Simulation summary

amorphous InGaZnO4 (cooled at 3 K/ps), O atom (bonded to 1 In and 2 Ga; 3.24 Å from the defect) at an O vacancy (charge 0; the missing O was bonded to 1 In, 1 Ga and 2 Zn; nearest metals Zn at 1.4 Å, Zn at 1.7 Å, In at 2.3 Å, Ga at 2.7 Å and Ga at 3.1 Å) by LAK on r2SCAN geometries (remark: such values missed their lab check; a learned potential made the glass; includes a lasting rearrangement of the glass) -> C_Q(¹⁷O) 3.32 MHz